Calculated properties

Formula & System & Method & Remark & Gallium 2p3/2 core-electron binding energy shift (ΔCEBE) from the same level in the substrate [eV] & ΔBE_initial(Ga 2p3/2) vs. substrate peak [eV] & Ga 2p3/2 XPS shift due to final-state effects, measured from the substrate's own peak [eV] \\
\hline
a-InGaZnO$_4$ (6.9 OH/nm²) & surface Ga atom (bonded to 4 O, and to Cl of the adsorbate; 1.0 Å below the adsorbate-free surface's top heavy atom) beside the adsorbed product of the step O-H* + TiCl4 → O-TiCl3* + HCl, coverage 0.86 per nm² & r2SCAN ΔSCF on r2SCAN+rVV10 geometries & its lab check passed, but had no case like this; one small patch, and a learned potential made the glass; the surface is metastable, as it has a lower form; the product may have lower forms & 0.58 & 0.28 & 0.30 \\